Computed values

1. Pb8SeS3Te4 [R-3m]: r2SCAN+rVV10 (remark: doubtful: it includes the strain energy of another functional's geometry) E_mix (ref. Pb2SeTe and Pb2STe, both R-3m) 1.989 meV/atom